Simulation summary

At the HSE06 on r²SCAN geometries level, an H atom (of a hydroxyl; nearest O at 0.997 and 1.67 Å; its O has In at 2.27 Å (which has 5 O), In at 2.31 Å (6 O), In at 2.31 Å (5 O)) at interstitial H (charge -1; as a hydroxyl; nearest metals In at 2.6 Å, In at 2.6 Å, Ga at 2.7 Å, Ga at 2.8 Å and In at 2.8 Å) in amorphous InGaZnO4 of low density (5.24 g/cm³) (remark: such values missed their lab check, which had only other elements; a learned potential made the glass; metals trap two of the electrons, and in HSE06 such forms are almost never as stable as charge +1) shows a C_Q(²H) of 0.201 MHz and a quadrupolar asymmetry of 0.03.